Calculated properties

rVV10 gives Ge4NF4Cl (space group Cm) an average distance from the Ge site to the atoms in its nearest-neighbour shell of 2.036 Å.